Simulation summary

Calculations on the reaction MeSO3H → CH3O3S* + H* (by C-H scission; MeSO3H = methanesulfonic acid) on bare (111) face of copper (surface cell area 0.88 nm²) with r2SCAN+rVV10 yield a Bader atomic charge of the Cu atom taking part in the reaction, at the transition state of 0.17 e, a Bader atomic charge of the C atom taking part in the reaction, at the transition state of -0.34 e and a Bader atomic charge of the H atom taking part in the reaction, at the transition state of -0.08 e.